Computed values

crystal, case, functional, remark, reaction energy of the ligand's uptake [eV]
α-AlF₃(01-12) plus one AlF₃ unit, "reaction Al(PMe3)* + PMe3(g) → Al(PMe3)2* at the added Al atom (originally bonded to 5 F), lateral cell area of 1.92 nm²", ωB97M-V//r2SCAN+rVV10, not checked against measurements; a state may be metastable, -1.37
"a-HfO₂ surface, F surface density 6.7 nm⁻²", "reaction HfCl* + F* + HCl(g) → HfCl2* + HF(g) at a top Hf atom (originally bonded to 5 F and 1 O), lateral cell area of 1.19 nm²", RPBE//r2SCAN+rVV10, "not checked against measurements; a state may be metastable; one patch of a glass that a learned potential made; the surface is metastable, as it has a lower form", 0.30
ZrF₄ in amorphous form, "reaction ZrCl* + F* + SiCl4(g) → ZrCl2* + SiFCl3(g) at a top Zr atom (originally bonded to 6 F), lateral cell area of 1.39 nm²", RPBE//r2SCAN+rVV10, not checked against measurements; a state may be metastable; one site of one small amorphous model, 0.19
bare rutile-phase TiO₂(110) slab, "reaction Ti* + Hacac(g) → Ti(acac)* + H* (on O) at a top Ti atom (originally bonded to 5 O), lateral cell area of 1.15 nm²", ωB97M-V//r2SCAN+rVV10, not checked against measurements; sensitive to the slab's thickness, -2.37
HfF₄ surface with (100) orientation, "reaction HfCl* + F* + SiCl4(g) → HfCl2* + SiFCl3(g) at a top Hf atom (originally bonded to 6 F), lateral cell area of 1.52 nm²", rev-vdW-DF2//r2SCAN+rVV10, not checked against measurements; a state may be metastable, -0.08
"a-Al₂O₃ surface, F surface density 7.2 nm⁻²", "reaction Al* + F* + SiBr4(g) → AlBr* + SiFBr3(g) at a top Al atom (originally bonded to 2 O and 2 F), lateral cell area of 1.11 nm²", HSE06-D3(BJ)//r2SCAN+rVV10, "not checked against measurements; one patch of a glass that a learned potential made; the surface is metastable, as it has a lower form", -0.31
"fluorinated β-Ga2O3(010), with 11.6 F per nm²", "reaction Ga(NMe2)2* + F* + HNMe2(g) → Ga(NMe2)3* + HF(g) at a top Ga atom (originally bonded to 3 F and 2 O), 1.37 nm² cell", RPBE//r2SCAN+rVV10, "not checked against measurements; a state may be metastable; the surface is metastable, as it has a lower form", 0.48
bare wurtzite ZnO(10-10), "reaction Zn* + CH3SH(g) → Zn(SCH3)* + H* (on O) at a top Zn atom (originally bonded to 3 O), 1.34 nm² cell", rev-vdW-DF2//r2SCAN+rVV10, not checked against measurements, -1.86